Computed values

When pseudocubic cadmium indium selenide is calculated with PBE, the formation energy from the elements is -0.6 eV per atom.

When cubic Mg₄Ag₃Au in Im-3m is calculated with LDA, the formation energy from the elements is -0.4 eV per atom.